| compound | symmetry | theory | ΔHf [eV per atom] |
|---|---|---|---|
| C16H18O2S | P2_1, No. 4 | r2SCAN+rVV10 | -0.12 |
| MgSbAsO6 | P-31c, No. 163 | r2SCAN | -1.81 |
| InPtPd6 | C2/m, No. 12 | r2SCAN | -0.26 |
| FeMnAs | Pnma, No. 62 | r2SCAN | -0.22 |